{"compound": "MnNbI6", "space_group": "Pnnm", "method": "r²SCAN+U+rVV10", "formation energy [eV/atom]": -0.65}
{"compound": "CsI", "space_group": "P63/mmc", "method": "DFT (r2SCAN)", "calculated band gap [eV]": 4.31, "measured": "CsI (Pm-3m): band gap = 6.0 eV (approximate, undoped)"}
{"compound": "LaNi3Cu2As3", "space_group": "Cmcm", "method": "DFT (r2SCAN)", "magnetic moment [μB/atom]": 0.00}
{"compound": "Li5Ru4Rh6Si5", "space_group": "I4/mmm", "method": "DFT (PBE)", "formation energy [eV/atom]": -0.63}
{"compound": "NaIrO3", "space_group": "Imma", "method": "DFT (r2SCAN)", "remark": "the magnetic order is undecided", "largest atomic moment [μB]": 0.77, "magnetisation [T]": 0.40, "size of the spin polarisation at Fermi level [%]": 56, "lead of parallel spins over the best other order [meV per magnetic atom]": 1.2}
{"compound": "Tl2HgSnTe4", "space_group": "I-42m", "method": "HSEsol", "calculated least direct gap [eV]": 0.72, "density [g/cm³]": 8.10, "energy above competing phases [meV/atom]": -22}
{"compound": "K4RuO4", "space_group": "I4/m", "method": "DFT (r2SCAN)", "magnetic moment [μB/atom]": 0.00}
{"compound": "UVB4", "space_group": "Pbam", "system": "no spin", "method": "DFT (r2SCAN)", "density [g/cm³]": 9.31, "cohesive energy [eV/atom]": 6.48, "states at Fermi level [per eV per atom]": 0.851}